Relaxed structures from a DFT study of interstitial Si at the threading edge (a-type) dislocation in SiC (P63mc)

They can include metastable forms and reference structures, such as a clean host or a free molecule. Learned potentials proposed many of the starting structures, and made any amorphous part.

The defect in the perfect supercell (C240Si241, charge +1, net moment 1 μB), relaxed in r2SCAN:
481
Lattice="15.3883 -15.992 0 15.3883 15.992 0 0 0 10.0766" pbc="T T T"
Si 13.813 -13.32 0.022
Si 17.015 -13.192 0.003
Si 12.297 -10.653 0.002
Si 10.765 -7.993 0
Si 23.081 -7.994 0.001
Si 18.458 -5.326 0
Si 21.536 -5.325 0.003
Si 24.602 -5.341 0.007
Si 13.848 -2.667 -0.001
Si 16.919 -2.666 0.001
Si 19.99 -2.666 0.003
Si 23.058 -2.671 0.008
Si 26.117 -2.688 0.015
Si 3.24 0.007 0.002
Si 12.322 -0.003 -0.001
Si 15.387 -0.002 0.001
Si 18.453 -0.001 0.003
Si 21.514 -0.002 0.007
Si 24.559 -0.007 0.014
Si 27.556 -0.022 0.049
Si 13.853 2.661 0.001
Si 16.923 2.662 0.003
Si 19.993 2.663 0.004
Si 23.062 2.664 0.006
Si 26.131 2.667 0.005
Si 9.238 5.327 0
Si 12.311 5.323 0.002
Si 15.387 5.324 0.003
Si 18.462 5.326 0.003
Si 21.536 5.328 0.003
Si 24.609 5.334 0.003
Si 10.759 7.977 0.005
Si 13.842 7.981 0.006
Si 16.925 7.985 0.004
Si 20.003 7.988 0.002
Si 23.078 7.995 0
Si 12.273 10.614 0.014
Si 15.376 10.637 0.005
Si 18.467 10.646 0.003
Si 13.758 13.216 0.049
Si 16.915 13.292 0.022
C 30.766 -0.006 1.829
C 13.832 -13.315 1.891
C 16.95 -13.304 1.868
C 12.303 -10.659 1.89
C 15.385 -10.657 1.878
C 18.478 -10.639 1.882
C 10.767 -7.996 1.888
C 13.845 -7.996 1.885
C 16.924 -7.991 1.884
C 20.007 -7.985 1.886
C 23.079 -7.997 1.889
C 6.155 -5.335 1.886
C 9.232 -5.334 1.886
C 12.308 -5.333 1.886
C 15.383 -5.33 1.886
C 18.459 -5.328 1.888
C 21.535 -5.329 1.891
C 24.607 -5.338 1.896
C 4.62 -2.671 1.878
C 7.7 -2.67 1.883
C 10.774 -2.669 1.886
C 13.847 -2.667 1.887
C 16.92 -2.666 1.889
C 19.993 -2.666 1.891
C 23.065 -2.669 1.896
C 26.134 -2.679 1.904
C 3.11 0.007 1.868
C 6.184 -0.002 1.881
C 9.249 -0.003 1.884
C 12.317 -0.003 1.887
C 15.386 -0.002 1.889
C 18.456 -0.001 1.891
C 21.526 -0.003 1.895
C 24.595 -0.007 1.903
C 27.655 -0.017 1.927
C 4.635 2.674 1.873
C 7.706 2.665 1.883
C 10.778 2.663 1.887
C 13.85 2.663 1.889
C 16.923 2.664 1.891
C 19.997 2.664 1.892
C 23.072 2.663 1.894
C 26.148 2.662 1.895
C 6.162 5.336 1.883
C 9.234 5.327 1.888
C 12.31 5.326 1.89
C 15.386 5.328 1.892
C 18.462 5.328 1.891
C 21.539 5.328 1.892
C 24.615 5.329 1.892
C 10.763 7.986 1.893
C 13.844 7.989 1.894
C 16.924 7.991 1.893
C 20.003 7.991 1.89
C 23.079 7.993 1.889
C 12.291 10.645 1.902
C 15.38 10.653 1.895
C 18.466 10.654 1.891
C 13.813 13.298 1.927
C 16.929 13.305 1.891
Si 15.387 -14.189 2.451
Si 13.843 -11.537 2.522
Si 16.935 -11.516 2.504
Si 9.229 -8.885 2.521
Si 12.305 -8.88 2.519
Si 15.385 -8.876 2.514
Si 18.469 -8.864 2.516
Si 21.542 -8.879 2.518
Si 7.695 -6.223 2.518
Si 10.77 -6.22 2.518
Si 13.846 -6.218 2.517
Si 16.921 -6.213 2.518
Si 19.999 -6.211 2.52
Si 23.07 -6.222 2.524
Si 6.163 -3.561 2.514
Si 9.239 -3.559 2.517
Si 12.312 -3.557 2.518
Si 15.384 -3.554 2.519
Si 18.456 -3.553 2.521
Si 21.528 -3.555 2.525
Si 24.596 -3.565 2.531
Si 1.562 -0.903 2.451
Si 4.652 -0.899 2.504
Si 7.718 -0.896 2.515
Si 10.784 -0.893 2.518
Si 13.852 -0.891 2.52
Si 16.921 -0.89 2.522
Si 19.99 -0.891 2.524
Si 23.057 -0.894 2.53
Si 26.12 -0.907 2.548
Si 29.203 -0.908 2.523
Si 3.101 1.789 2.495
Si 6.174 1.777 2.51
Si 9.245 1.773 2.516
Si 12.316 1.773 2.52
Si 15.387 1.774 2.521
Si 18.459 1.775 2.523
Si 21.531 1.774 2.525
Si 24.605 1.772 2.528
Si 27.68 1.774 2.53
Si 7.7 4.442 2.516
Si 10.774 4.438 2.52
Si 13.849 4.438 2.522
Si 16.924 4.439 2.523
Si 19.999 4.439 2.523
Si 23.075 4.44 2.524
Si 26.151 4.443 2.523
Si 4.626 4.455 2.51
Si 9.226 7.102 2.522
Si 12.305 7.1 2.524
Si 15.384 7.102 2.524
Si 18.463 7.102 2.523
Si 21.541 7.103 2.522
Si 10.753 9.759 2.529
Si 13.837 9.762 2.528
Si 16.924 9.765 2.524
Si 20.007 9.764 2.52
Si 12.273 12.415 2.548
Si 15.377 12.424 2.53
Si 18.475 12.426 2.522
C 15.401 -14.169 4.347
C 1.585 -0.901 4.347
C 13.846 -11.541 4.416
C 16.936 -11.513 4.388
C 9.23 -8.886 4.415
C 12.306 -8.88 4.412
C 15.385 -8.878 4.41
C 18.468 -8.864 4.406
C 21.54 -8.881 4.412
C 7.695 -6.223 4.413
C 10.771 -6.22 4.412
C 13.846 -6.218 4.411
C 16.922 -6.214 4.411
C 19.999 -6.211 4.413
C 23.071 -6.222 4.417
C 6.162 -3.56 4.41
C 9.238 -3.558 4.41
C 12.312 -3.557 4.412
C 15.384 -3.554 4.413
C 18.457 -3.553 4.415
C 21.53 -3.554 4.418
C 24.603 -3.561 4.425
C 4.655 -0.899 4.388
C 7.717 -0.896 4.405
C 10.783 -0.894 4.41
C 13.852 -0.892 4.413
C 16.922 -0.89 4.415
C 19.992 -0.891 4.417
C 23.064 -0.894 4.421
C 26.14 -0.9 4.435
C 29.244 -0.885 4.435
C 3.094 1.785 4.389
C 6.167 1.776 4.405
C 9.241 1.773 4.41
C 12.314 1.773 4.413
C 15.387 1.774 4.415
C 18.46 1.775 4.417
C 21.535 1.774 4.419
C 24.611 1.772 4.423
C 27.69 1.776 4.424
C 4.622 4.45 4.406
C 7.696 4.441 4.41
C 10.772 4.439 4.414
C 13.848 4.439 4.416
C 16.924 4.44 4.417
C 20 4.439 4.417
C 23.077 4.439 4.418
C 26.154 4.441 4.418
C 9.225 7.103 4.415
C 12.304 7.103 4.418
C 15.384 7.104 4.418
C 18.463 7.104 4.417
C 21.542 7.103 4.415
C 10.755 9.763 4.42
C 13.84 9.768 4.422
C 16.924 9.768 4.419
C 20.007 9.766 4.413
C 12.289 12.428 4.435
C 15.383 12.432 4.424
C 18.473 12.43 4.416
Si 0.066 0.038 4.858
Si 13.837 -13.317 5.03
Si 16.948 -13.281 4.971
Si 12.3 -10.651 5.037
Si 15.386 -10.648 5.032
Si 18.479 -10.632 5.021
Si 10.766 -7.994 5.037
Si 13.845 -7.991 5.035
Si 16.924 -7.985 5.034
Si 20.006 -7.982 5.035
Si 23.078 -7.996 5.039
Si 6.158 -5.338 5.036
Si 9.234 -5.334 5.036
Si 12.309 -5.331 5.036
Si 15.383 -5.328 5.036
Si 18.459 -5.326 5.038
Si 21.535 -5.327 5.041
Si 24.606 -5.338 5.045
Si 4.629 -2.674 5.032
Si 7.705 -2.672 5.033
Si 10.777 -2.669 5.035
Si 13.849 -2.667 5.037
Si 16.92 -2.665 5.039
Si 19.992 -2.665 5.041
Si 23.064 -2.669 5.046
Si 3.129 -0.006 4.971
Si 6.19 -0.005 5.02
Si 9.252 -0.004 5.033
Si 12.318 -0.003 5.037
Si 15.387 -0.002 5.039
Si 18.456 -0.001 5.041
Si 21.526 -0.003 5.044
Si 24.594 -0.005 5.048
Si 4.636 2.675 5.023
Si 7.708 2.665 5.032
Si 10.779 2.662 5.037
Si 13.85 2.662 5.039
Si 16.923 2.663 5.041
Si 19.996 2.663 5.042
Si 23.07 2.663 5.044
Si 26.144 2.667 5.046
Si 6.162 5.337 5.033
Si 9.234 5.327 5.037
Si 12.31 5.325 5.04
Si 15.386 5.326 5.041
Si 18.462 5.326 5.041
Si 21.538 5.327 5.041
Si 24.613 5.331 5.041
Si 10.763 7.986 5.042
Si 13.843 7.987 5.044
Si 16.924 7.988 5.042
Si 20.004 7.988 5.039
Si 23.079 7.993 5.039
Si 12.292 10.643 5.048
Si 15.382 10.647 5.046
Si 18.47 10.647 5.038
Si 16.93 13.311 5.03
Si 26.137 -2.677 5.058
Si 27.673 0.001 5.05
Si 13.837 13.305 5.05
C 13.802 -13.269 6.929
C 16.976 -13.194 6.852
C 15.388 -10.654 6.924
C 12.29 -10.633 6.924
C 18.491 -10.6 6.907
C 10.763 -7.988 6.926
C 13.846 -7.992 6.924
C 16.924 -7.985 6.922
C 20.011 -7.973 6.921
C 23.078 -7.996 6.927
C 6.158 -5.336 6.925
C 9.233 -5.332 6.924
C 12.309 -5.332 6.925
C 15.384 -5.328 6.925
C 18.459 -5.326 6.926
C 21.535 -5.325 6.928
C 24.604 -5.34 6.933
C 4.624 -2.67 6.924
C 7.705 -2.672 6.921
C 10.777 -2.67 6.924
C 13.848 -2.668 6.925
C 16.92 -2.666 6.927
C 19.991 -2.666 6.929
C 23.061 -2.67 6.933
C 26.13 -2.681 6.944
C 3.219 -0.026 6.852
C 6.223 -0.01 6.907
C 9.262 -0.006 6.92
C 12.321 -0.004 6.924
C 15.387 -0.003 6.927
C 18.454 -0.002 6.929
C 21.516 -0.003 6.931
C 24.564 -0.008 6.933
C 27.588 -0.016 6.934
C 4.637 2.675 6.92
C 7.71 2.664 6.921
C 10.78 2.661 6.925
C 13.851 2.661 6.927
C 16.923 2.662 6.929
C 19.995 2.663 6.931
C 23.066 2.663 6.933
C 26.136 2.667 6.937
C 6.163 5.34 6.922
C 9.234 5.325 6.925
C 12.309 5.324 6.929
C 15.386 5.325 6.93
C 18.462 5.326 6.93
C 21.538 5.326 6.929
C 24.611 5.333 6.93
C 10.758 7.978 6.93
C 13.841 7.983 6.933
C 16.925 7.985 6.93
C 20.007 7.984 6.928
C 23.079 7.995 6.927
C 12.274 10.618 6.933
C 15.378 10.641 6.937
C 18.481 10.629 6.925
C 13.78 13.24 6.934
C 16.954 13.257 6.929
Si 0.054 0.031 7.127
Si 18.527 -12.335 7.544
Si 4.738 0.888 7.544
Si 2.034 1.173 7.505
Si 12.269 -12.39 7.558
Si 15.379 -12.427 7.555
Si 10.754 -9.757 7.559
Si 13.841 -9.763 7.553
Si 16.93 -9.753 7.552
Si 20.029 -9.734 7.552
Si 9.227 -7.105 7.557
Si 12.305 -7.105 7.556
Si 15.383 -7.101 7.555
Si 18.465 -7.097 7.556
Si 21.546 -7.095 7.558
Si 4.621 -4.454 7.554
Si 26.136 -4.462 7.569
Si 7.698 -4.447 7.555
Si 10.772 -4.445 7.556
Si 13.846 -4.442 7.556
Si 16.921 -4.44 7.558
Si 19.996 -4.44 7.56
Si 23.069 -4.444 7.564
Si 3.084 -1.792 7.555
Si 6.175 -1.785 7.551
Si 9.245 -1.781 7.554
Si 12.314 -1.779 7.556
Si 15.384 -1.778 7.558
Si 18.455 -1.777 7.56
Si 21.524 -1.778 7.564
Si 24.589 -1.785 7.569
Si 27.659 -1.799 7.583
Si 7.743 0.887 7.551
Si 10.792 0.885 7.556
Si 13.854 0.886 7.558
Si 16.92 0.886 7.56
Si 19.985 0.887 7.562
Si 23.041 0.887 7.566
Si 26.07 0.884 7.568
Si 12.316 3.549 7.559
Si 15.387 3.549 7.56
Si 6.185 3.568 7.553
Si 9.247 3.553 7.556
Si 18.459 3.55 7.561
Si 21.53 3.552 7.562
Si 24.597 3.559 7.564
Si 7.703 6.223 7.557
Si 10.77 6.207 7.56
Si 13.847 6.208 7.562
Si 16.924 6.209 7.561
Si 20.001 6.211 7.561
Si 23.072 6.219 7.56
Si 9.226 8.877 7.562
Si 12.292 8.852 7.565
Si 15.383 8.862 7.564
Si 18.471 8.861 7.56
Si 21.541 8.879 7.558
Si 13.801 11.476 7.568
Si 16.949 11.49 7.558
Si 28.953 1.007 7.657
Si 15.349 13.909 7.657
C 0.823 0.474 8.822
C 1.986 1.145 9.321
C 15.396 -12.464 9.448
C 18.539 -12.341 9.438
C 13.845 -9.777 9.448
C 16.93 -9.766 9.447
C 20.034 -9.734 9.445
C 15.383 -7.106 9.449
C 4.612 -4.444 9.449
C 7.694 -4.447 9.449
C 3.061 -1.758 9.448
C 6.165 -1.779 9.447
C 9.24 -1.781 9.449
C 4.739 0.901 9.438
C 7.746 0.891 9.444
C 10.792 0.887 9.45
C 6.191 3.571 9.444
C 9.249 3.553 9.449
C 12.289 -12.428 9.452
C 10.761 -9.769 9.454
C 9.227 -7.108 9.452
C 12.306 -7.11 9.451
C 18.464 -7.102 9.45
C 21.549 -7.094 9.452
C 26.139 -4.461 9.463
C 10.771 -4.446 9.45
C 13.845 -4.444 9.451
C 16.92 -4.442 9.452
C 19.996 -4.441 9.454
C 23.071 -4.443 9.458
C 12.312 -1.779 9.451
C 15.384 -1.778 9.452
C 18.455 -1.777 9.454
C 21.525 -1.778 9.458
C 24.591 -1.783 9.464
C 27.656 -1.8 9.481
C 13.854 0.886 9.452
C 16.92 0.887 9.454
C 19.985 0.888 9.456
C 23.041 0.888 9.46
C 26.071 0.885 9.464
C 29.021 0.897 9.53
C 12.317 3.55 9.453
C 15.388 3.55 9.454
C 18.459 3.552 9.455
C 21.531 3.554 9.457
C 24.601 3.557 9.458
C 7.706 6.225 9.45
C 10.771 6.207 9.454
C 13.848 6.21 9.456
C 16.924 6.212 9.456
C 20 6.215 9.455
C 23.073 6.22 9.455
C 9.228 8.878 9.456
C 12.293 8.852 9.459
C 15.383 8.867 9.458
C 18.464 8.873 9.455
C 21.539 8.883 9.452
C 13.802 11.476 9.463
C 16.926 11.526 9.453
C 15.288 14.024 9.53
Si 30.457 -0.184 10.047
Si 15.386 -10.657 10.068
Si 18.502 -10.597 10.074
Si 13.846 -7.994 10.074
Si 16.923 -7.986 10.072
Si 20.014 -7.971 10.075
Si 6.155 -5.334 10.074
Si 9.233 -5.334 10.075
Si 12.309 -5.332 10.075
Si 15.383 -5.329 10.075
Si 4.621 -2.67 10.068
Si 7.704 -2.673 10.072
Si 10.777 -2.67 10.074
Si 6.232 -0.003 10.073
Si 9.266 -0.004 10.074
Si 4.666 2.692 10.062
Si 7.721 2.667 10.072
Si 10.784 2.662 10.075
Si 6.172 5.347 10.072

The defect in the perfect supercell (C240Si241, charge -1, net moment 1 μB), relaxed in r2SCAN:
481
Lattice="15.3883 -15.992 0 15.3883 15.992 0 0 0 10.0766" pbc="T T T"
Si 13.829 -13.343 0.01
Si 12.304 -10.663 0.001
Si 18.513 -10.592 0.003
Si 10.767 -7.998 0.001
Si 20.018 -7.968 0.001
Si 9.231 -5.334 0
Si 12.309 -5.337 0
Si 15.383 -5.333 0
Si 18.459 -5.328 0.001
Si 21.538 -5.323 0.003
Si 24.604 -5.34 0.004
Si 10.776 -2.671 -0.001
Si 13.848 -2.67 0
Si 16.919 -2.667 0.001
Si 19.989 -2.666 0.003
Si 23.058 -2.669 0.005
Si 26.119 -2.687 0.007
Si 6.237 0.004 0.003
Si 9.269 -0.003 0
Si 12.323 -0.004 0.001
Si 15.387 -0.002 0.002
Si 18.451 -0.001 0.003
Si 21.511 -0.002 0.005
Si 24.555 -0.006 0.009
Si 27.547 -0.024 0.037
Si 10.786 2.662 0
Si 13.853 2.662 0.001
Si 16.923 2.664 0.002
Si 19.993 2.665 0.003
Si 23.064 2.664 0.003
Si 26.137 2.661 0
Si 9.239 5.327 0.001
Si 12.312 5.325 0.002
Si 15.387 5.327 0.002
Si 18.462 5.329 0.002
Si 21.537 5.33 0.002
Si 24.613 5.331 0.002
Si 7.694 7.999 0.002
Si 10.761 7.978 0.004
Si 13.843 7.985 0.003
Si 16.924 7.991 0.002
Si 20.002 7.993 0.002
Si 23.078 7.996 0.001
Si 12.276 10.618 0.008
Si 15.375 10.647 0
Si 18.463 10.656 0.001
Si 13.765 13.225 0.033
Si 16.905 13.313 0.011
C 30.756 -0.01 1.824
C 13.834 -13.32 1.886
C 16.954 -13.303 1.873
C 12.306 -10.662 1.891
C 15.387 -10.658 1.883
C 18.48 -10.636 1.889
C 10.768 -7.998 1.889
C 13.847 -7.998 1.888
C 16.924 -7.991 1.887
C 20.007 -7.983 1.889
C 23.078 -7.997 1.89
C 6.155 -5.334 1.887
C 9.233 -5.335 1.888
C 12.309 -5.335 1.888
C 15.383 -5.332 1.888
C 18.458 -5.328 1.889
C 21.534 -5.328 1.891
C 24.604 -5.34 1.893
C 4.621 -2.67 1.881
C 7.701 -2.671 1.886
C 10.776 -2.671 1.888
C 13.848 -2.668 1.889
C 16.919 -2.666 1.889
C 19.99 -2.666 1.891
C 23.061 -2.67 1.893
C 26.128 -2.681 1.897
C 3.114 0.005 1.874
C 6.187 -0.004 1.889
C 9.252 -0.005 1.888
C 12.318 -0.004 1.889
C 15.386 -0.002 1.89
C 18.454 -0.001 1.891
C 21.521 -0.002 1.893
C 24.587 -0.008 1.898
C 27.64 -0.017 1.91
C 4.639 2.675 1.88
C 7.709 2.664 1.887
C 10.78 2.662 1.889
C 13.851 2.663 1.89
C 16.923 2.664 1.891
C 19.996 2.664 1.891
C 23.07 2.663 1.892
C 26.146 2.66 1.891
C 6.163 5.337 1.887
C 9.235 5.326 1.89
C 12.311 5.326 1.891
C 15.386 5.328 1.891
C 18.462 5.329 1.891
C 21.539 5.328 1.891
C 24.615 5.328 1.891
C 10.762 7.984 1.892
C 13.843 7.99 1.892
C 16.924 7.993 1.891
C 20.003 7.992 1.89
C 23.08 7.993 1.889
C 12.288 10.642 1.897
C 15.378 10.655 1.891
C 18.465 10.656 1.891
C 13.808 13.29 1.907
C 16.927 13.31 1.887
Si 15.393 -14.201 2.457
Si 13.849 -11.55 2.522
Si 16.936 -11.53 2.512
Si 9.23 -8.888 2.521
Si 12.308 -8.887 2.52
Si 15.387 -8.886 2.519
Si 18.469 -8.869 2.522
Si 21.541 -8.881 2.52
Si 7.693 -6.222 2.519
Si 10.77 -6.223 2.52
Si 13.847 -6.224 2.519
Si 16.922 -6.219 2.52
Si 19.999 -6.213 2.522
Si 23.07 -6.223 2.523
Si 6.158 -3.556 2.517
Si 9.236 -3.559 2.519
Si 12.311 -3.559 2.52
Si 15.383 -3.557 2.52
Si 18.456 -3.555 2.522
Si 21.528 -3.555 2.524
Si 24.597 -3.564 2.527
Si 1.552 -0.892 2.457
Si 4.642 -0.894 2.513
Si 7.714 -0.894 2.521
Si 10.782 -0.894 2.52
Si 13.851 -0.893 2.521
Si 16.92 -0.891 2.522
Si 19.989 -0.891 2.523
Si 23.056 -0.894 2.526
Si 26.12 -0.906 2.541
Si 29.196 -0.91 2.498
Si 3.096 1.784 2.502
Si 6.17 1.776 2.516
Si 9.243 1.772 2.519
Si 12.315 1.773 2.521
Si 15.387 1.774 2.522
Si 18.459 1.775 2.522
Si 21.532 1.774 2.523
Si 24.608 1.77 2.524
Si 27.686 1.768 2.523
Si 4.623 4.45 2.516
Si 7.697 4.44 2.519
Si 10.773 4.438 2.521
Si 13.849 4.44 2.522
Si 16.924 4.441 2.522
Si 20 4.441 2.522
Si 23.077 4.439 2.522
Si 26.156 4.437 2.521
Si 9.226 7.101 2.522
Si 12.305 7.103 2.523
Si 15.384 7.106 2.522
Si 18.463 7.107 2.522
Si 21.541 7.105 2.521
Si 10.753 9.759 2.526
Si 13.837 9.768 2.524
Si 16.922 9.773 2.521
Si 20.003 9.771 2.52
Si 12.276 12.419 2.539
Si 15.374 12.435 2.522
Si 18.468 12.437 2.522
C 15.396 -14.184 4.35
C 13.847 -11.548 4.417
C 16.937 -11.521 4.395
C 9.23 -8.888 4.415
C 12.307 -8.884 4.413
C 15.387 -8.882 4.414
C 18.469 -8.865 4.411
C 21.54 -8.881 4.414
C 7.695 -6.223 4.414
C 10.771 -6.222 4.414
C 13.847 -6.221 4.414
C 16.922 -6.216 4.414
C 19.997 -6.211 4.414
C 23.067 -6.223 4.417
C 6.162 -3.559 4.412
C 9.239 -3.559 4.413
C 12.313 -3.559 4.414
C 15.384 -3.556 4.414
C 18.455 -3.554 4.415
C 21.526 -3.555 4.416
C 24.596 -3.564 4.42
C 1.571 -0.899 4.351
C 4.649 -0.897 4.397
C 7.718 -0.896 4.41
C 10.785 -0.895 4.413
C 13.852 -0.893 4.414
C 16.92 -0.891 4.415
C 19.988 -0.891 4.416
C 23.055 -0.895 4.418
C 26.123 -0.904 4.427
C 29.198 -0.908 4.383
C 3.095 1.783 4.396
C 6.169 1.775 4.411
C 9.243 1.772 4.413
C 12.315 1.773 4.415
C 15.387 1.774 4.416
C 18.459 1.775 4.417
C 21.532 1.774 4.418
C 24.608 1.771 4.419
C 27.688 1.77 4.419
C 4.622 4.449 4.412
C 7.696 4.439 4.414
C 10.772 4.438 4.415
C 13.848 4.439 4.416
C 16.924 4.44 4.417
C 20 4.44 4.417
C 23.077 4.439 4.417
C 26.155 4.438 4.417
C 9.224 7.101 4.416
C 12.304 7.102 4.417
C 15.384 7.105 4.417
C 18.463 7.105 4.416
C 21.542 7.104 4.415
C 10.751 9.759 4.417
C 13.837 9.767 4.419
C 16.922 9.771 4.417
C 20.006 9.767 4.413
C 12.279 12.42 4.426
C 15.377 12.435 4.419
C 18.469 12.433 4.416
Si 0.012 0.006 4.896
Si 13.849 -13.335 5.035
Si 16.944 -13.301 4.997
Si 12.308 -10.661 5.039
Si 15.391 -10.662 5.042
Si 18.475 -10.64 5.031
Si 10.77 -7.998 5.038
Si 13.848 -7.999 5.038
Si 16.924 -7.993 5.038
Si 20.004 -7.985 5.038
Si 23.075 -7.998 5.04
Si 6.156 -5.333 5.038
Si 9.234 -5.334 5.038
Si 12.31 -5.335 5.038
Si 15.384 -5.333 5.038
Si 18.458 -5.329 5.039
Si 21.533 -5.329 5.04
Si 24.604 -5.339 5.043
Si 4.622 -2.667 5.039
Si 7.701 -2.67 5.037
Si 10.776 -2.671 5.038
Si 13.848 -2.669 5.039
Si 16.919 -2.667 5.039
Si 19.991 -2.667 5.041
Si 23.062 -2.67 5.043
Si 3.108 -0.003 4.999
Si 6.182 -0.006 5.031
Si 9.249 -0.006 5.037
Si 12.317 -0.004 5.039
Si 15.386 -0.003 5.04
Si 18.455 -0.002 5.04
Si 21.524 -0.003 5.042
Si 24.591 -0.009 5.044
Si 27.671 -0.01 5.04
Si 4.629 2.669 5.035
Si 7.703 2.661 5.038
Si 10.777 2.661 5.039
Si 13.85 2.663 5.04
Si 16.923 2.664 5.04
Si 19.997 2.664 5.041
Si 23.073 2.661 5.042
Si 26.151 2.659 5.044
Si 6.157 5.334 5.038
Si 9.231 5.325 5.039
Si 12.309 5.327 5.04
Si 15.386 5.329 5.04
Si 18.462 5.33 5.04
Si 21.54 5.328 5.04
Si 24.618 5.327 5.04
Si 10.76 7.986 5.041
Si 13.842 7.992 5.042
Si 16.923 7.995 5.04
Si 20.004 7.993 5.039
Si 23.081 7.993 5.039
Si 12.288 10.645 5.044
Si 15.379 10.658 5.044
Si 18.467 10.657 5.039
Si 13.827 13.314 5.04
Si 16.922 13.328 5.034
Si 26.133 -2.678 5.051
C 13.809 -13.275 6.932
C 17.009 -13.175 6.867
C 15.392 -10.665 6.931
C 12.292 -10.638 6.925
C 18.502 -10.595 6.914
C 10.765 -7.991 6.927
C 13.848 -7.996 6.927
C 16.926 -7.987 6.926
C 20.014 -7.968 6.924
C 23.079 -7.995 6.928
C 6.158 -5.335 6.926
C 9.234 -5.333 6.926
C 12.31 -5.334 6.926
C 15.384 -5.331 6.926
C 18.459 -5.326 6.927
C 21.535 -5.323 6.928
C 24.601 -5.341 6.93
C 4.625 -2.668 6.928
C 7.707 -2.672 6.925
C 10.779 -2.671 6.926
C 13.849 -2.669 6.927
C 16.919 -2.666 6.928
C 19.989 -2.666 6.928
C 23.057 -2.67 6.93
C 26.123 -2.684 6.936
C 3.246 -0.015 6.873
C 6.233 -0.005 6.914
C 9.268 -0.006 6.924
C 12.324 -0.005 6.926
C 15.387 -0.003 6.927
C 18.451 -0.002 6.928
C 21.511 -0.003 6.929
C 24.553 -0.009 6.928
C 27.571 -0.022 6.923
C 4.652 2.681 6.928
C 7.717 2.665 6.925
C 10.784 2.661 6.927
C 13.853 2.662 6.928
C 16.923 2.663 6.929
C 19.994 2.664 6.93
C 23.064 2.663 6.931
C 26.137 2.666 6.934
C 6.168 5.343 6.926
C 9.236 5.325 6.927
C 12.311 5.324 6.929
C 15.387 5.326 6.929
C 18.462 5.327 6.929
C 21.538 5.327 6.929
C 24.611 5.332 6.929
C 10.757 7.976 6.928
C 13.842 7.984 6.931
C 16.925 7.987 6.929
C 20.007 7.984 6.928
C 23.08 7.994 6.928
C 12.271 10.614 6.928
C 15.378 10.643 6.933
C 18.481 10.63 6.925
C 13.769 13.236 6.924
C 16.961 13.258 6.929
Si 0.075 0.044 7.12
Si 1.956 1.131 7.504
Si 15.405 -12.464 7.569
Si 12.286 -12.404 7.559
Si 18.531 -12.343 7.557
Si 10.761 -9.764 7.559
Si 13.851 -9.777 7.555
Si 16.933 -9.766 7.554
Si 20.029 -9.735 7.556
Si 9.229 -7.107 7.558
Si 12.309 -7.111 7.558
Si 15.386 -7.108 7.557
Si 18.465 -7.101 7.558
Si 21.546 -7.094 7.559
Si 26.137 -4.46 7.563
Si 4.618 -4.445 7.554
Si 7.697 -4.445 7.557
Si 10.773 -4.447 7.557
Si 13.847 -4.446 7.558
Si 16.92 -4.443 7.558
Si 19.995 -4.441 7.559
Si 23.069 -4.443 7.561
Si 3.079 -1.765 7.561
Si 6.17 -1.778 7.553
Si 9.244 -1.781 7.557
Si 12.314 -1.781 7.558
Si 15.384 -1.779 7.559
Si 18.454 -1.778 7.56
Si 21.523 -1.778 7.561
Si 24.59 -1.784 7.564
Si 27.66 -1.796 7.573
Si 4.731 0.891 7.559
Si 7.743 0.886 7.555
Si 10.793 0.884 7.558
Si 13.854 0.886 7.559
Si 16.92 0.887 7.56
Si 19.984 0.887 7.561
Si 23.04 0.886 7.563
Si 26.072 0.878 7.56
Si 28.971 0.98 7.644
Si 12.316 3.55 7.559
Si 6.185 3.566 7.557
Si 9.246 3.552 7.558
Si 15.387 3.551 7.56
Si 18.459 3.553 7.56
Si 21.532 3.553 7.561
Si 24.604 3.555 7.561
Si 7.702 6.222 7.559
Si 10.769 6.208 7.56
Si 13.848 6.211 7.561
Si 16.924 6.215 7.56
Si 20.003 6.214 7.56
Si 23.076 6.218 7.559
Si 9.225 8.877 7.561
Si 12.291 8.855 7.562
Si 15.383 8.871 7.561
Si 18.471 8.868 7.559
Si 21.542 8.882 7.558
Si 13.799 11.487 7.56
Si 16.948 11.508 7.558
Si 15.346 13.939 7.634
C 0.774 0.6 8.835
C 2.043 1.171 9.332
C 18.569 -12.313 9.448
C 20.044 -9.72 9.45
C 4.769 0.91 9.45
C 7.76 0.891 9.449
C 6.203 3.576 9.449
C 15.412 -12.462 9.46
C 12.292 -12.431 9.452
C 10.763 -9.771 9.454
C 13.849 -9.78 9.451
C 16.937 -9.763 9.451
C 9.229 -7.109 9.453
C 12.308 -7.112 9.453
C 15.384 -7.107 9.452
C 18.466 -7.1 9.453
C 21.552 -7.089 9.453
C 26.136 -4.463 9.458
C 4.613 -4.442 9.45
C 7.695 -4.446 9.451
C 10.772 -4.447 9.452
C 13.846 -4.445 9.452
C 16.92 -4.442 9.453
C 19.995 -4.44 9.454
C 23.07 -4.441 9.456
C 3.065 -1.754 9.452
C 6.169 -1.776 9.45
C 9.243 -1.781 9.452
C 12.314 -1.78 9.453
C 15.384 -1.778 9.453
C 18.453 -1.777 9.454
C 21.521 -1.778 9.456
C 24.586 -1.783 9.459
C 27.646 -1.806 9.469
C 10.799 0.887 9.452
C 13.856 0.887 9.453
C 16.919 0.888 9.454
C 19.98 0.889 9.455
C 23.031 0.889 9.457
C 26.052 0.884 9.454
C 28.987 0.889 9.521
C 9.255 3.554 9.452
C 12.32 3.55 9.453
C 15.389 3.552 9.454
C 18.459 3.553 9.455
C 21.529 3.555 9.455
C 24.6 3.557 9.456
C 7.71 6.227 9.453
C 10.773 6.207 9.454
C 13.849 6.21 9.455
C 16.925 6.214 9.455
C 20 6.216 9.454
C 23.074 6.22 9.454
C 9.229 8.878 9.455
C 12.292 8.85 9.456
C 15.383 8.869 9.456
C 18.465 8.876 9.455
C 21.54 8.884 9.453
C 13.799 11.473 9.454
C 16.925 11.53 9.452
C 15.284 14.026 9.514
Si 30.484 -0.15 10.009
Si 17.046 -13.206 10.071
Si 15.395 -10.67 10.071
Si 13.849 -8.003 10.075
Si 16.925 -7.992 10.075
Si 6.152 -5.33 10.075
Si 4.612 -2.658 10.069
Si 7.7 -2.67 10.074
Si 3.237 0.027 10.073
Si 4.67 2.694 10.066
Si 7.723 2.667 10.074
Si 6.175 5.348 10.074
